Compound	Space group	Functional	Conduction-band effective mass [mₑ]
HfTeSe<sub>4</sub>	P2/m	HSE06 hybrid DFT	0.19